Simulation summary

Compound, Symmetry, System, Functional, Remark, Result
hexagonal Co2 I1 La2, #187, -, r²SCAN, -, ρ 6.842 g/cm3; average nearest-neighbour interatomic distance 2.828 angstrom; lattice parameter a 4.035 angstrom; lattice constant c 8.995 angstrom; mean bond length between the Co site and its 3 nearest neighbours 2.330 angstrom
tetragonal Ag1 Al2 Zn1, #123, -, PET-OMat-S (machine-learned potential), -, volume per atom 16.4 Å^3/atom
TlHCl2, R-3m, -, r²SCAN, without LO-TO splitting, maximum zone-center phonon frequency (no LO-TO splitting) 751 1/cm
Fr2BaSrF6, Fm-3m, "+2% biaxial strain in the (111) plane, other dimensions held", r²SCAN, -, lowest optical-branch frequency at the BZ center (negative for an imaginary mode) -55.04 1/cm
monoclinic ordered Cs₀.₅Rb₀.₅AsF₄, #5, -, r²SCAN, -, ε(0) 5.8
MgCd4S2Se3, R3m, -1.5% uniaxial strain along [0001], r²SCAN, -, lowest optical-branch frequency at the BZ center (negative for an imaginary mode) 25.38 1/cm; direction-averaged optical dielectric constant 5.653; polarization-averaged long-wavelength refractive index 2.378
Cd2SnSiP4, I-42m, on the lattice of Cd2SnSiAs4, GGA-PBEsol, -, lowest optical-branch frequency at the BZ center (negative for an imaginary mode) 63.15 1/cm
tetragonal La2 P1, #141, -, GAM, -, N(E) within ~0.2 eV of EF 1.753 states/eV per atom; arithmetic mean of the Voigt and Reuss shear moduli 21.88 GPa; modulus of elasticity (Hill average) 54.63 GPa; elastic tensor component C11 97.28 GPa; elastic tensor component C12 13.59 GPa; elastic tensor component C13 16.79 GPa
Ag2TlGaSSe3, P1, -, r2SCAN-L, -, formation energy per atom -0.37 eV/atom
orthorhombic Ru1 Ta5, #65, -, optB88-vdW, -, theoretical VBM–CBM gap 0.00 eV
cubic Hf3 In1, #223, pressure: 6 GPa, HSE06, -, volume per atom 20.9 Å^3/atom
δ′-NbN, P63/mmc, +1.6% uniaxial strain along [0001], r²SCAN, -, mean ε_trans -0.290 %